crystal  space group  method  remark  conduction-band effective mass [m0]
β-Sn3N4  -  HLE17  -  0.09
Li2ZnSiS2Te2  C2  r2SCAN meta-GGA  doubtful  0.33
Rb3Sc3TeSe5  Cm  DFT-LDA  doubtful  0.66
Ca2Au2SeTeF2  P4mm  r2SCAN+rVV10  -  0.25
Al2BP2As  I-4m2  TASK  -  0.34
Cd2Be4S5Se  R3m  r2SCAN+D3(BJ)  -  0.40
Lu5YO9  P31m  r2SCAN+D3(BJ)  -  0.45
Zn5Tl2S8 (zinc thallium sulfide)  I-4m2  DFT (PBEsol)  -  0.12
BeZnS2 (beryllium zinc sulfide)  Pmn2_1  DFT-LDA  -  0.39
SrPdF6 (strontium palladium fluoride)  Fm-3m  HSE06 hybrid DFT  doubtful  1.62
half-Heusler VCoGe  -  HSE06 hybrid DFT  -  1.60
GeAs4STe6  P-3m1  BEEF-vdW  -  0.16
MgIn2SiO6  R3  rVV10  -  0.29
K2PbSeSO8  R3m  r2SCAN+rVV10  doubtful  0.94
Ga3B2P5  R3m  DFT (PBEsol)  -  0.42
CdZnI3Br  P1  rev-vdW-DF2  -  0.33
BeCuGaSe3  Cm  DFT (PBEsol)  -  0.11
Ca3SrTaNbO9  P3m1  r2SCAN+D3(BJ)  -  0.70
SrNb2O6 (strontium niobium oxide)  C2/m  r2SCAN+D3(BJ)-ATM  -  1.14
Zn5S3Te2  Imm2  HSE06 hybrid DFT  -  0.16
KAcSnPbSe4  I-4m2  mBJ  -  0.18
RbLiCdS2  I-4m2  r2SCAN meta-GGA  -  0.27
BiAlF6 (bismuth aluminum fluoride)  R-3  r2SCAN meta-GGA  -  0.97
Mg3Te2Se  Immm  r2SCAN+D3(BJ)  doubtful  0.25
ZnTiF6  Fm-3m  MS0  doubtful  7.70
MgIn2HfO6 (magnesium indium hafnium oxide)  R3  DFT (PBEsol)  -  0.31
HfTiN2O  I4mm  optB88-vdW+U  doubtful  0.41
Mg3BeSeTe3  Pmm2  DFT (PBEsol)  -  0.22
Al2Si2O7  C2/m  r2SCAN meta-GGA  -  0.42
CsAgI2 (cesium silver iodide)  P4/nmm  r2SCAN+D3(BJ)+SOC  -  0.41
K3SbTe3  R3m  DFT-LDA  -  0.49
PdTl2Br6 (palladium thallium bromide)  Fm-3m  HSE06 hybrid DFT  -  0.45